{"formula": "Zr2VN3", "sg": "P-3m1", "case": "C substituting for N (next to 3 V and 3 Zr), 1 in 12", "xc": "rev-vdW-DF2", "remark": "doubtful", "DOS near EF (about ±0.4 eV) [states/eV per atom]": 0.441}
{"formula": "stannic oxide (SnO₂)", "sg": "Cmmm", "case": "neutral missing tin atom (v_Sn) (site 2 of 2), biaxial ε∥ = -2.4% on (110), 24 atoms/cell", "xc": "DFT (PBEsol)", "net spin magnetization integrated over the cell [Bohr magnetons]": 3.971, "maximum local spin moment [Bohr magnetons]": 0.414}